DFT results

HSE06 run on ordered Cd0.4Zn0.6S (100) surface in C2, 8.8 Å thick film finished: computed smallest valence-to-conduction band gap at the same k-point = 2.297 eV